Calculated properties

AlB2P2Sb (P3m1) | PET-OMAD-S (machine-learned potential) | G_VRH: 61.40 GPa | VRH-averaged elastic modulus E: 154.2 GPa | Poisson's ratio ν_H in the Hill approximation: 0.256 | aggregate compressional wave velocity V_P: 6.930 km/s | shear sound speed (polycrystalline): 3.970 km/s | Debye temperature Θ_D from the average sound velocity: 515.8 K
TiTa3V8 (P3m1) | r2SCAN | cell parameter a: 5.055 Å | cell parameter along the c axis: 8.044 Å
AgInHfS3 (Cmcm), (110) facet, thickness t = 3.5 Å | r2SCAN | calculated energy gap: 0.29 eV
CsYIn2Br6 (R3), neutral indium interstitial (In_i), 30-atom cell, μ_i = μ_i(pure element) | LDA (remark: doubtful: it includes the strain energy of another functional's geometry) | E_f: 1.87 eV
Nb4RuIrCo6 (P2/m) | r2SCAN | electronic density of states near the Fermi level (within about 0.4 eV): 1.403 states/eV per atom | ΔE_mix vs. R-3m Nb2IrCo3 and R-3m Nb2RuCo3: 1.153 meV atom⁻¹
Fe5As4 (Imm2) | PBEsol+DMFT | largest paramagnetic-state d-shell local moment at long times: 1.824 Bohr magnetons | maximum equal-time d-shell moment: 2.359 Bohr magnetons | mass enhancement factor: 3.069
ScInAl2N4 (Pmm2), neutral In vacancy, 32-atom cell | WC (remark: doubtful) | total magnetization of the cell: 0.276 Bohr magnetons | maximum local spin moment: 0.018 Bohr magnetons
Ga5NPAs3 (Cm), (010) facet, thickness t = 7.6 Å | HSEsol | calculated smallest valence-to-conduction band gap at the same k-point: 2.081 eV
Au4Cu5Zn (C2/m), (110) facet, thickness t = 11.2 Å | r2SCAN | electronic density of states near the Fermi level (within about 0.2 eV): 0.311 states/eV per atom
Ti6InSb2 (P-62m) | MACE-MPA-0 (machine-learned potential) (remark: without LO-TO splitting) | highest optical phonon frequency at Γ: 267 cm-1
CaMg2Ir (Cmcm), (100) facet, thickness t = 10.6 Å | PBEsol | surface energy per unit area: 1.10 J/m^2
Sr2NbO4 (I4/mmm), (100) facet, thickness t = 10.0 Å | LDA | electronic density of states near the Fermi level (within about 0.2 eV): 0.439 states/eV per atom